Calculated properties

* hafnium beryllium boride Hf3BeB5 (P-62m, no. 189): DFT-PBEsol shear modulus 234 GPa, elastic modulus 527 GPa
* bismuth gallium oxide BiGaO3 (R3c, no. 161): hybrid DFT (HSE06) ion-clamped dielectric constant 5.10, wavenumber of the lowest optical phonon at the Γ point 76 cm-1, highest Γ-point phonon frequency including LO–TO splitting 702 cm-1
* half-Heusler ZrPtSn, temperature: 300, bands: hse06, carriers: holes, doping: 19: phonons at Γ and the response to a field (r2SCAN) static dielectric constant εs (AMSET input) 19.7, effective polar optical phonon energy ħω_po 25 meV
* BaSrMgWN4 (P21/m): DFT (r2SCAN) magnetic moment per atom 0.00 μB/atom
* tantalum chromium germanide TaCrGe (P-62m, no. 189): DFT (r2SCAN) cell volume per atom 15.2 Å³/atom
* Zr-Ni-Cu-Sn compound Zr3Ni2CuSn3 (P3m1, no. 156): DFT (r2SCAN) shear modulus 74 GPa, elastic modulus 186 GPa
* lanthanum vanadium oxide La5V2O12 (C2, no. 5): r2SCAN+U (remark: without scattering by spins) a-axis lattice thermal conductivity κ_lat at 300 K (r2SCAN+U, phonon BTE) 2.50 W/m·K, b-axis κL at 300 K from the phonon BTE with r2SCAN+U 2.39 W/m·K, c-axis lattice thermal conductivity at 300 K from the Boltzmann transport equation with r2SCAN+U 2.01 W/m·K, phonon thermal conductivity κph in the direction where it is highest, from the Boltzmann equation with r2SCAN+U at 300 K 2.65 W/m·K, average κL at 300 K without isotope scattering (r2SCAN+U, phonon BTE) 2.34 W/m·K
* PbAl6P6Se2S24 (P1, no. 1): HSE06 with spin-orbit coupling HSE06 band gap including spin-orbit coupling 1.89 eV, spin splitting at the top of the valence band with the HSE06 hybrid functional 20 meV, coefficient of the k-linear term in the valence-band-edge spin splitting calculated with HSE06 0.35 eV Å, Rashba contribution to the spin texture at the valence band edge (HSE06) 15 %, single-axis spin fraction at the valence band edge in HSE06 96 %, overall single-axis fraction of the VBM spin texture (HSE06) 95 %
* holmium manganese nickel antimonide Ho3MnNi4Sb4 (P-43m, no. 215): DFT (r2SCAN) ΔHf -0.80 eV per atom
* Sn8Si4TeSe5S10 (P1, no. 1): r2SCAN+rVV10 shear modulus 11 GPa, elastic modulus 28 GPa
* barium palladium sulfide Ba3Pd2S (Cmmm, no. 65): DFT-PBEsol shear modulus 18 GPa, elastic modulus 46 GPa
* Ti2O3 (Immm): DFT (r2SCAN) site magnetic moment (max.) 0.33 μ_B, Js 0.00 T, Fermi-level spin polarization magnitude 0.00 %
* cesium zinc telluride Cs2ZnTe2 (Ibam, no. 72): hybrid DFT (HSE06) computed lowest direct bandgap 2.96 eV, computed band gap in the presence of spin-orbit coupling 2.68 eV, D_calc 4.45 g/cm^3, energy above the lowest-energy combination of other phases -52 meV per atom
* magnesium zinc nitride Mg2ZnN2 (I4/mmm, no. 139): r2SCAN for the defects, against the other code's G0W0 band edges p-type pinning level above the G0W0 valence band edge 0.31 eV, n-type Fermi-level limit below the G₀W₀ conduction band edge -1.22 eV
* hambergite (Be2(BO3)(OH)): DFT (r2SCAN) static dielectric constant ε0 4.7
* lanthanum bismuth oxide LaBiO4 (C2/c, no. 15): r2SCAN+rVV10 cell volume per atom 14.4 Å³/atom
* anatase (TiO2): DFT (r2SCAN) ion-clamped dielectric constant 6.01, wavenumber of the lowest optical phonon at the Γ point 137 cm-1, highest Γ-point phonon frequency including LO–TO splitting 860 cm-1 [expt.: electronic permittivity 6.25 (anatase, at 600 nm)]
* barium gallium hydride BaGa2H (P3m1, no. 156): DFT (r2SCAN) computed E_gap 0.00 eV
* CuSiB6 (Cmce, no. 64): r2SCAN+rVV10 ΔHf 0.03 eV per atom
* Na3Ba2SrTi3Ta3O18 (P3m1, no. 156): r2SCAN+rVV10 D_calc 6.32 g/cm^3, energy above the lowest-energy combination of other phases 28 meV per atom, cohesive energy Ec 6.55 eV per atom
* Cu (Fm-3m), (311) surface: DFT (r2SCAN) surface energy per unit area 1.84 J m-2 [expt.: Cu (Fm-3m): mean surface energy 1.78 J/m²]
* rubidium holmium oxide Rb5HoO4 (Pmmn, no. 59): r2SCAN+rVV10 D_calc 4.46 g/cm^3, energy above the lowest-energy combination of other phases 27 meV per atom
* beta-MnO2 (P42/mnm), (110) surface: DFT (r2SCAN) E_vac − E_VBM 7.38 eV
* barium strontium cobalt nitride Ba4SrCo2N4 (P2_1/c, no. 14): DFT (r2SCAN) cell volume per atom 23.9 Å³/atom